Simulation summary

Na3GdI3Br3 (space group R3, #146)
functional: r2SCAN+rVV10
Gd 5d orbital occupancy per atom: 1.7
Gd 4f orbital occupancy per atom: 7.1
mean energy of the filled gadolinium 4f states measured from the valence band edge: -4.53 eV
I 5p orbital occupancy per atom: 5.5
mean energy of the filled iodine 5p states measured from the valence band edge: -1.07 eV
Br 4p orbital occupancy per atom: 5.6